DFT results

PBEsol ΔSCF on r2SCAN+rVV10 geometries run on clean monoclinic HfO2(-111) surface, C atom (in C4H12NSi; bonded to 3 H and C; one of 2 alike) of the adsorbed product of the step SiH2(NEt2)2 → SiH2(NEt2)* + NEt2*, surface coverage 0.76 nm⁻² (remark: not checked against measurements; the product may have lower forms) finished: core-level C 1s binding-energy shift (relative to C bonded to 3 H and C in gaseous SiH2(NEt2)2) = -0.04 eV
hybrid DFT (HSE06) run on As dangling bond (backed by one As, one Ga and one In) with added S near the interface of Al2O3 on As-terminated In0.5Ga0.5As(001), in the In0.5Ga0.5As, 0.9 Å away from interface 1 with Al2O3, top (001) face, arsenic termination (remark: one site in one model; the passivant also bonds to other atoms) finished: net spin moment (charge state +1) = 0.00 μB, length of the S atom's shortest bond, to As (charge state +1) = 2.263 Å, intrinsic atomic orbital (IAO) charge of the S atom (charge state +1) = -0.23 e